DFT results

| Crystal | Space group | System | Theory | Remark | Result |
|---|---|---|---|---|---|
| InGaZnO4 | P2/m | vacancy of O next to a vacancy of Zn, Ga and Zn ordered in rows, charge +1, spin 1/2, on the O site with 2 Ga and 2 Zn at a mean 1.99 Å, about C1 symmetry, nucleus: In with 6 O at 2.13 to 2.21 Å, 2.21 Å from the atom with the most spin | r2SCAN on HSE06 geometries | - | NQCC of ¹¹⁵In 144 MHz; Voronoi spin population of the atom -0.006 electrons |
| clean GaN(0001) with a 2×2 Ga-adatom reconstruction | - | neutral Sn atom on Ga's site, 1.05 nm² cell | rev-vdW-DF2//r2SCAN+rVV10 | r2SCAN+rVV10 missed its lab check; includes a rearrangement of the surface; the polar slab has an unscreened field | segregation energy from the fifth atomic layer to an adatom's place (negative if favourable) -2.70 eV |
| Sn(NMe2)4 adsorbed on amorphous SiO2 with 4.1 OH per nm² | - | coverage 0.69 per nm², intact | ωB97M-V//r2SCAN+rVV10 | the same calculation in r2SCAN+rVV10 missed its lab check; one small patch, and a learned potential made the glass; the surface is metastable, as it has a lower form; at best metastable, as a reacted form is lower in r2SCAN+rVV10 | E_ads (negative for stable adsorption) -1.48 eV |
| gaseous Co(SiH3)(CO)4 | - | name: tetracarbonyl(silyl)cobalt | r2SCAN-D4//ωB97X-D3(BJ) | not checked against measurements; the double hybrid and the other functionals disagree | IE_v 9.02 eV; adiabatic ionization potential 8.41 eV; VEA 0.30 eV; electron affinity (adiabatic) 1.15 eV; vertical electron detachment energy of the anion 2.11 eV |
| Ge(100)-(2×1)-H phase with all dimers doubly occupied as H–Ge–Ge–H | - | band of the skeletal bend at N bonded to two C and Hf (mixed with the skeletal bend at Hf bonded to Ge and three N; torsion of CH3 bonded to N; one mode per cell) at the reacting site after the step Ge-H* + Hf(NMe2)4 → Ge-Hf(NMe2)3* + HNMe2, 1.3 nm² cell | PBEsol | not checked against measurements; the product may have lower forms; rough, from few k-points | infrared band strength per cell, summed over the two in-plane axes 2.1 km/mol |
| a Si dangling bond (backed by two Si and one Ge) near the interface of HfO2/SiO2 on Si0.75Ge0.25(001) strained to Si | - | 0.4 Å into the Si0.75Ge0.25 from interface 1, the upper (001) face of Si0.75Ge0.25 against SiO2, total charge 0, reaction: Si• + H2 → Si-H + H | r2SCAN+rVV10 + transition-state theory with a kT/h prefactor | one path at one site in one model; the released atom ends up bonded, not free; a higher saddle may be missing; the same calculation in HSE06 missed its lab check | log10 of the zero-point-energy-corrected forward reaction frequency in Hz (s⁻¹) at 125 °C -2.5; log10 of the zero-point-energy-corrected forward reaction frequency in Hz (s⁻¹) at 400 °C 4.0 |
| the gas-phase reaction SiMeCl3 + HF → SiMeFCl2 + HCl | - | - | ωB97M(2)//PBE0-D3(BJ) | not checked against measurements; the barrier from the reactants' complex may be much higher | apparent enthalpy barrier of the single step at 298 K, relative to infinitely separated reactants 122.3 kJ mol⁻¹ |
| Al3Sc | Pm-3m | Ge on Sc's site, rich limits set by the pure elements or spontaneous vacancies, ignoring other compounds | optB86b-vdW on r2SCAN geometries | not checked against measurements | E_sol(Ge), Al-rich, μ_Ge = E_bulk(Ge) 1.23 eV; E_sol(Ge), Sc-rich, μ_Ge = E_bulk(Ge) 3.15 eV |
| alpha-aluminium oxide | R-3c | Sb atom occupying an Al lattice site, charge -3, spin 1/2, about C1 symmetry, nucleus: O with 4 Al at 1.86 to 2.06 Å, 2.92 Å from the atom with the most spin | PBEsol on HSE06 geometries | this charge is never the stable one | ¹⁷O Fermi contact term -42.6 MHz; A_dip(¹⁷O) (A∥ = A_iso + 2A_dip) -5.78 MHz; ¹⁷O quadrupolar coupling constant CQ 3.21 MHz; Voronoi spin population of the atom 0.046 electrons |
| surface reaction SiClF3_ads → SiClF2_ads + F_ads on NiSi(111), Ni/Si termination | - | - | RPBE//rev-vdW-DF2 | the saddle is mainly another motion than the bond's breaking | transition-state energy referenced to the vapor-phase reactant 1.06 eV |
| Si0.5Ge0.5(100)-2×1 capped with one H per dimer atom | - | etch step (*Si)2(*SiH)GeH + H2O(g) → (*Si)2GeH(OH) + *SiH2 (H2O breaking the Ge-Si dimer bond), at a site where one Ge atom starts bonded to H at 1.54, Si at 2.40, Si at 2.41, Si at 2.44 Å, 1.22 nm² cell | HSE06-D3(BJ)//r2SCAN+rVV10 | r2SCAN+rVV10 missed its lab check on barriers; one random arrangement of the alloy | activation barrier relative to the adsorbed state 1.58 eV; ΔETS (relative to the separated reactants) 1.34 eV; reverse activation energy 1.26 eV; effective barrier, defined as the largest rise from any state to a later state 1.58 eV |
| In-Ga-O in the amorphous phase (In:Ga at. ratio 1:1) | - | O atom (neighbours In at 2.17 Å (which has 6 O), In at 2.18 Å (6 O), In at 2.20 Å (5 O), In at 2.24 Å (4 O); 3.14 Å from the defect) at an O vacancy holding one H (charge -1; as H on metal; the missing O was bonded to 4 In; nearest metals In at 2.1 Å, In at 2.3 Å, In at 2.3 Å, In at 2.6 Å and Ga at 3.1 Å) | HSE06 on r2SCAN geometries | such values missed their lab check; a learned potential made the glass; it may ionize in a larger cell; metals trap two of the electrons, and in HSE06 such forms are almost never as stable as charge +1 | C_Q(¹⁷O) -1.66 MHz; ηQ 0.58 |